{"formula": "AlIn4Sb5", "sg": "Cm, no. 8", "xc": "PBEsol", "lattice constant a [Å]": 7.902, "lattice constant b [Å]": 4.562, "lattice constant c [Å]": 18.80}
{"formula": "kotulskite (PdTe)", "sg": "P63/mmc", "case": "Ag substituting for Pd, 1 in 16", "xc": "r2SCAN", "lattice constant a [Å]": 4.199, "lattice constant c [Å]": 5.753, "mean distance from the doped site to its 8 nearest neighbours [Å]": 2.897, "change in volume per atom [%]": 1.005}